DFT results

| Crystal | Symmetry | System | Theory | Result |
|---|---|---|---|---|
| double perovskite Ca2LuNbO6 | - | conduction electrons | r2SCAN+SOC | absolute Seebeck coefficient S(T = 300 K) at doping level N = 1e+18 cm⁻³ -542 uV/K; absolute Seebeck coefficient S(T = 300 K) at doping level N = 1e+19 cm⁻³ -348 uV/K; absolute Seebeck coefficient S(T = 300 K) at doping level N = 1e+20 cm⁻³ -194 uV/K; absolute Seebeck coefficient S(T = 300 K) at doping level N = 1e+21 cm⁻³ -110 uV/K |
| orthorhombic Cr2NiB2 | No. 71 | at 300 K | r²SCAN | percentage ratio of third-order to harmonic forces under classical thermal sampling 13; Γ_4ph as a percentage of Γ_total for heat-carrying phonons 3; percentage contribution of tunneling to thermal conductivity 0.00 |
| hexagonal ZnO | No. 186 | at 300 K | r²SCAN | a-axis lattice thermal conductivity of a single 100 nm grain 19 W/(m·K); intragranular κ_lat along the b axis (grain size 100 nm) 19 W/(m·K); lattice thermal conductivity along the c axis within a single 100 nm grain 13 W/(m·K) |
| monoclinic TeO3 | No. 12 | - | r2SCAN+rVV10 and r2SCAN | conduction-band Fröhlich electron–phonon coupling constant 1.24; Eb (electron polaron) 95 meV; effective mass of the electron polaron 0.57 m_0; hole Fröhlich parameter αh 3.54; polaronic binding energy of a hole 281 meV; m* (hole polaron) 8.7 m_0 |